DFT results

monoclinic ordered Hf0.25Ti0.75O2 [P2/m, monoclinic] was studied in GFN1-xTB (tight binding), where its calculated direct band gap equals 1.488 eV.

tetragonal SrNa2GeI6 [P4/mmm, tetragonal] (1.5 GPa) was studied in DFT (PBEsol), where its calculated direct band gap equals 0.866 eV.

monoclinic Al4Ga2As3Sb3 [Cm, monoclinic] was studied in DFT (r2SCAN), where its calculated direct band gap equals 0.759 eV.

Within HSE06@PBE, rhombohedral CdSnSe2 [R3m, rhombohedral] is found to have a calculated direct band gap of 1.743 eV.

Within GLLB-SC, orthorhombic Sc5GaN6 [Amm2, orthorhombic] is found to have a calculated direct band gap of 2.659 eV.

monoclinic SnHfSi2O8 [Pm, monoclinic] (+2% biaxial strain parallel to (001)) was studied in HSE06@PBE, where its calculated direct band gap equals 4.222 eV.

cubic ordered AlSb0.25As0.75 [P-43m, cubic] (+1.5% biaxial strain in (001), no Poisson relaxation) was studied in HSE06@PBE, where its calculated direct band gap equals 1.286 eV.

NaLiClBr [R3m] (-0.75% uniaxial strain along [0001]) was studied in HSE06@PBE, where its calculated direct band gap equals 5.628 eV.